When rhombohedral AlBiO3 [R3m] (uniaxial [11-20] strain of +1.5%) is calculated with PW91, the directionally averaged hole effective mass (harmonic mean) is 1.415 mₑ, the strain energy per atom is 1.126 meV/atom and the σ_uniaxial (tensile > 0) is 2.295 GPa.

We ran PBEsol on trigonal ordered ScAl0.5Ga0.5Sb2 [P3m1] and found that its D_calc is 4.364 g/cm^3, its avg. NN distance rNN is 2.708 Å, its lattice parameter a is 4.422 Å, its c-axis length is 45.41 Å and its mean bond length between the Sb site and its 4 nearest neighbours is 2.754 Å.